Calculated properties

At the r2SCAN, for the best-conducting or the mean polarisation level, Er₃Co₂Ge₄ (C2/m) (remark: above a zero of ε1 at 1.18 eV that is too damped to count) shows an energy of the lowest plasmon for the best-conducting or the mean polarisation of 16.47 eV.
According to r2SCAN, for the best-conducting or the mean polarisation, Er5Ni3Al3Ge4 (Pmmn) (remark: above a zero of ε1 at 0.41 eV that is too damped to count) has an energy of the lowest plasmon for the best-conducting or the mean polarisation of 15.98 eV.
According to r2SCAN, for the best-conducting or the mean polarisation, Y₂ScGe₂ (P4/mbm) (remark: above a zero of ε1 at 0.68 eV that is too damped to count) has an energy of the lowest plasmon for the best-conducting or the mean polarisation of 15.30 eV.
At the r2SCAN+rVV10, for the best-conducting or the mean polarisation level, Ta₆Fe₇ μ phase (remark: above a zero of ε1 at 1.14 eV that is too damped to count) shows an energy of the lowest plasmon for the best-conducting or the mean polarisation of 21.42 eV.
According to r2SCAN, for the best-conducting or the mean polarisation, Zr₅S₇ (P-1) (remark: above a zero of ε1 at 2.45 eV that is too damped to count) has an energy of the lowest plasmon for the best-conducting or the mean polarisation of 20.04 eV.
According to r2SCAN, for the best-conducting or the mean polarisation, MoZn₇ (Fm-3m) (remark: above a zero of ε1 at 1.38 eV that is too damped to count) has an energy of the lowest plasmon for the best-conducting or the mean polarisation of 13.54 eV.
At the r2SCAN, for the best-conducting or the mean polarisation level, TcZnSn4 (I4/mcm) (remark: above a zero of ε1 at 0.98 eV that is too damped to count) shows an energy of the lowest plasmon for the best-conducting or the mean polarisation of 15.36 eV.
At the r2SCAN, for the best-conducting or the mean polarisation level, antiperovskite La3AlN (Pm-3m) (remark: above a zero of ε1 at 0.56 eV that is too damped to count) shows an energy of the lowest plasmon for the best-conducting or the mean polarisation of 11.35 eV.
According to r2SCAN+rVV10, for the best-conducting or the mean polarisation, Zr₂Se (Pnnm) (remark: above a zero of ε1 at 1.19 eV that is too damped to count) has an energy of the lowest plasmon for the best-conducting or the mean polarisation of 19.18 eV.
According to r2SCAN, for the best-conducting or the mean polarisation, TaNb3Te8 (P2/m) (remark: above a zero of ε1 at 2.02 eV that is too damped to count) has an energy of the lowest plasmon for the best-conducting or the mean polarisation of 19.48 eV.
According to r2SCAN, for the best-conducting or the mean polarisation, Fe2P-type Pd₂Ge (remark: above a zero of ε1 at 1.05 eV that is too damped to count) has an energy of the lowest plasmon for the best-conducting or the mean polarisation of 15.90 eV.
According to r2SCAN, for the best-conducting or the mean polarisation, Fe₁₃Co₃ (P4/mmm) (remark: above a zero of ε1 at 2.09 eV that is too damped to count) has an energy of the lowest plasmon for the best-conducting or the mean polarisation of 7.06 eV.
According to r2SCAN, for the best-conducting or the mean polarisation, Bi₂In₂Te₅ (P-3m1) (remark: above a zero of ε1 at 0.74 eV that is too damped to count) has an energy of the lowest plasmon for the best-conducting or the mean polarisation of 15.39 eV.
At the r2SCAN, for the best-conducting or the mean polarisation level, Nd₄HgTe₃ (Cmmm) (remark: above a zero of ε1 at 0.99 eV that is too damped to count) shows an energy of the lowest plasmon for the best-conducting or the mean polarisation of 13.77 eV.
At the PBEsol, for the best-conducting or the mean polarisation level, YMgNi4 (F-43m) (wavelength: 800, thickness: 10) (remark: above a zero of ε1 at 0.41 eV that is too damped to count) shows an energy of the lowest plasmon for the best-conducting or the mean polarisation of 8.31 eV.
At the r2SCAN, for the best-conducting or the mean polarisation level, Li₂Cu₂Si (R-3m) (remark: above a zero of ε1 at 2.37 eV that is too damped to count) shows an energy of the lowest plasmon for the best-conducting or the mean polarisation of 15.42 eV.
According to r2SCAN, for the best-conducting or the mean polarisation, Sc₄BSe₃ (R-3m) (remark: above a zero of ε1 at 1.46 eV that is too damped to count) has an energy of the lowest plasmon for the best-conducting or the mean polarisation of 10.88 eV.
At the r2SCAN, for the best-conducting or the mean polarisation level, Sc₃TiN₄ (Pm-3m) shows an energy of the lowest plasmon for the best-conducting or the mean polarisation of 1.57 eV.
According to r2SCAN, for the best-conducting or the mean polarisation, Fe₈Al (I4/mmm) (remark: above a zero of ε1 at 3.19 eV that is too damped to count) has an energy of the lowest plasmon for the best-conducting or the mean polarisation of 16.39 eV.
According to r2SCAN, for the best-conducting or the mean polarisation, LaCo₂B₂ (I4/mmm) (remark: above a zero of ε1 at 0.83 eV that is too damped to count) has an energy of the lowest plasmon for the best-conducting or the mean polarisation of 13.92 eV.
At the r2SCAN, for the best-conducting or the mean polarisation level, Hf₂CoCuGe₂ (P2₁/m) (wavelength: 633, thickness: 10) (remark: above a zero of ε1 at 0.19 eV that is too damped to count) shows an energy of the lowest plasmon for the best-conducting or the mean polarisation of 18.68 eV.
At the r2SCAN, for the best-conducting or the mean polarisation level, Heusler Cu₂HfAl (remark: above a zero of ε1 at 1.14 eV that is too damped to count) shows an energy of the lowest plasmon for the best-conducting or the mean polarisation of 16.32 eV.
At the r2SCAN, for the best-conducting or the mean polarisation level, YCo₉Si₂ (I4₁/amd) (remark: above a zero of ε1 at 5.17 eV that is too damped to count) shows an energy of the lowest plasmon for the best-conducting or the mean polarisation of 17.72 eV.
According to r2SCAN+rVV10, for the best-conducting or the mean polarisation, Ru5Rh4 (R-3m) has an energy of the lowest plasmon for the best-conducting or the mean polarisation of 10.18 eV.
At the PBEsol, for the best-conducting or the mean polarisation level, TiNb₃C₄ (Cmmm) (wavelength: 555, thickness: 200) (remark: above a zero of ε1 at 1.68 eV that is too damped to count) shows an energy of the lowest plasmon for the best-conducting or the mean polarisation of 22.36 eV.
According to r2SCAN, for the best-conducting or the mean polarisation, La₅CuBi₃ (P6₃/mcm) (remark: above a zero of ε1 at 1.20 eV that is too damped to count) has an energy of the lowest plasmon for the best-conducting or the mean polarisation of 10.59 eV.
At the r2SCAN, for the best-conducting or the mean polarisation level, Cr3S4-type FeTi₂S₄ (remark: above a zero of ε1 at 0.62 eV that is too damped to count) shows an energy of the lowest plasmon for the best-conducting or the mean polarisation of 20.89 eV.
According to r2SCAN, for the best-conducting or the mean polarisation, Mn₃C (trimanganese carbide) (Pnma) (remark: above a zero of ε1 at 0.36 eV that is too damped to count) has an energy of the lowest plasmon for the best-conducting or the mean polarisation of 17.45 eV.
According to r2SCAN, for the best-conducting or the mean polarisation, TmTaC₂ (R-3m) (remark: above a zero of ε1 at 0.63 eV that is too damped to count) has an energy of the lowest plasmon for the best-conducting or the mean polarisation of 20.87 eV.
At the r2SCAN+rVV10, for the best-conducting or the mean polarisation level, Y₄C₅ (Pbam) (remark: above a zero of ε1 at 1.51 eV that is too damped to count) shows an energy of the lowest plasmon for the best-conducting or the mean polarisation of 12.69 eV.
At the r2SCAN, for the best-conducting or the mean polarisation level, Ti₄TaC₄ (I4/m) (remark: above a zero of ε1 at 0.87 eV that is too damped to count) shows an energy of the lowest plasmon for the best-conducting or the mean polarisation of 21.86 eV.
At the r2SCAN, for the best-conducting or the mean polarisation level, La₃Rh₇Pd₂ (R-3m) shows an energy of the lowest plasmon for the best-conducting or the mean polarisation of 10.26 eV.